{"compound": "Mn3FeSi4", "space_group": "R3", "system": "+1% uniaxial strain along [0001]", "method": "GGA-PBE", "DOS within ~0.2 eV of EF [states/eV per atom]": 0.720, "near-EF spin polarization [%]": -53.04, "highest spin magnetic moment among all atomic sites [μB]": 0.896, "elastic strain energy [meV/atom]": 1.178, "uniaxial tensile stress (negative in compression) [GPa]": 3.351}
{"compound": "A15 V3Pb", "space_group": "Pm-3n", "method": "LDA (VWN)", "DOS within ~0.2 eV of EF [states/eV per atom]": 1.403}
{"compound": "bismuth iron aluminum oxide Bi2FeAlO6", "space_group": "P4/mmm", "method": "optB86b-vdW", "DOS within ~0.2 eV of EF [states/eV per atom]": 0.308, "near-EF spin polarization [%]": -58.87}
{"compound": "barium carbide Ba3C", "space_group": "P6_3/mcm", "system": "under biaxial strain of +1% in the (0001) plane", "method": "RPBE", "DOS within ~0.2 eV of EF [states/eV per atom]": 0.717, "elastic strain energy [meV/atom]": 1.051, "average in-plane stress (tensile positive) [GPa]": 0.342}